When Bi2SnBe in P3m1 is calculated with r2SCAN+rVV10, the theoretical density is 7.91 g cm⁻³, the energy relative to the most stable decomposition products is 61 meV atom⁻¹, the cohesive energy (E_coh) is 3.05 eV per atom and the total DOS at the Fermi energy is 0.13 per eV per atom.

We ran r2SCAN+rVV10 on IrAsO5 in P212121 and found that its theoretical density is 6.74 g cm⁻³, its energy relative to the most stable decomposition products is 240 meV atom⁻¹ and its cohesive energy (E_coh) is 4.38 eV per atom.

When PaAs in Fm-3m is calculated with r2SCAN+rVV10, the theoretical density is 10.63 g cm⁻³, the energy relative to the most stable decomposition products is -152 meV atom⁻¹, the cohesive energy (E_coh) is 6.15 eV per atom and the total DOS at the Fermi energy is 0.80 per eV per atom.

We ran r2SCAN+rVV10 on Ga2Sn2O8N2 in P21 and found that its theoretical density is 5.30 g cm⁻³, its energy relative to the most stable decomposition products is 89 meV atom⁻¹ and its cohesive energy (E_coh) is 4.79 eV per atom.

When AgHf2O3(BO3) in Pc is calculated with r2SCAN, the theoretical density is 8.07 g cm⁻³, the energy relative to the most stable decomposition products is 131 meV atom⁻¹ and the cohesive energy (E_coh) is 6.71 eV per atom.

We ran r2SCAN on Co4Ga in I4/m and found that its theoretical density is 8.91 g cm⁻³, its energy relative to the most stable decomposition products is 44 meV atom⁻¹, its cohesive energy (E_coh) is 4.38 eV per atom and its total DOS at the Fermi energy is 0.68 per eV per atom.

We ran r2SCAN on NbMg2N3 in Fddd and found that its theoretical density is 4.88 g cm⁻³ and its cohesive energy (E_coh) is 5.26 eV per atom.

When NbGe6 in C2 is calculated with r2SCAN, the theoretical density is 6.06 g cm⁻³, the energy relative to the most stable decomposition products is 136 meV atom⁻¹, the cohesive energy (E_coh) is 4.25 eV per atom and the total DOS at the Fermi energy is 0.24 per eV per atom.

We ran r2SCAN on Ti5Si3C in P63/mcm and found that its theoretical density is 4.50 g cm⁻³, its energy relative to the most stable decomposition products is -9 meV atom⁻¹, its cohesive energy (E_coh) is 5.88 eV per atom and its total DOS at the Fermi energy is 0.57 per eV per atom.

We ran r2SCAN+rVV10 on SnIn2O5 in Cc and found that its theoretical density is 7.05 g cm⁻³, its energy relative to the most stable decomposition products is 49 meV atom⁻¹ and its cohesive energy (E_coh) is 4.75 eV per atom.

We ran r2SCAN on WTi5B9 in Cmcm and found that its theoretical density is 6.24 g cm⁻³, its energy relative to the most stable decomposition products is 4 meV atom⁻¹, its cohesive energy (E_coh) is 6.82 eV per atom and its total DOS at the Fermi energy is 0.17 per eV per atom.

When Ge2TaSe4 in Pbam is calculated with r2SCAN+rVV10, the theoretical density is 6.04 g cm⁻³, the energy relative to the most stable decomposition products is 99 meV atom⁻¹ and the cohesive energy (E_coh) is 4.34 eV per atom.

When TiGaAsO6 in Pna21 is calculated with r2SCAN+rVV10, the theoretical density is 5.51 g cm⁻³, the energy relative to the most stable decomposition products is 18 meV atom⁻¹ and the cohesive energy (E_coh) is 5.37 eV per atom.

When AlB in P-3m1 is calculated with r2SCAN, the theoretical density is 2.98 g cm⁻³, the energy relative to the most stable decomposition products is 32 meV atom⁻¹, the cohesive energy (E_coh) is 4.91 eV per atom and the total DOS at the Fermi energy is 0.20 per eV per atom.

When W5Ge4 in P21/m (no spin) is calculated with r2SCAN, the theoretical density is 11.68 g cm⁻³, the cohesive energy (E_coh) is 6.04 eV per atom and the total DOS at the Fermi energy is 0.30 per eV per atom.

We ran r2SCAN+rVV10 on Al4PdRhFe2 in R-3m and found that its theoretical density is 6.99 g cm⁻³, its energy relative to the most stable decomposition products is 53 meV atom⁻¹, its cohesive energy (E_coh) is 4.97 eV per atom and its total DOS at the Fermi energy is 0.32 per eV per atom.